Task: estimate the PBEsol+SOC result for PbPo (lead polonide) [F-43m].
Answer: formation energy 0.07 eV/atom

Task: estimate the vdW-DF-C09 result for RbTlTe [R3m].
Answer: volume 41.9 Å³/atom

Task: estimate the TPSSh result for NbPtGa [F-43m].
Answer: calculated band gap 0.98 eV

Q: What does LDA give for CdMgP4Pb2 [I-4]?
A: The volume is 25.5 Å³/atom.

Task: estimate the HSE06+D3(BJ) result for AsCdISr [R-3m] (+1% (0001) biaxial strain).
Answer: volume 31.1 Å³/atom

Task: estimate the r2SCAN result for Ba3Nb2O9Sr [P-3m1] (-2.4% (0001) biaxial strain).
Answer: lowest optical phonon at the zone centre (negative if imaginary) -73.74 cm⁻¹, mean electronic relative permittivity 4.216, long-wavelength refractive index (mean over directions) 2.053 and birefringence (extraordinary less ordinary index) -0.082

Q: What does PBEsol give for Al3NiPt4 [I4/mmm]?
A: The bulk modulus is 221 GPa.

Task: estimate the vdW-DF-cx result for Zr6WPt [I4/mmm] (-2.4% uniaxial strain along [110], other dimensions held).
Answer: density of states within about 0.2 eV of the Fermi level 1.100 states/eV per atom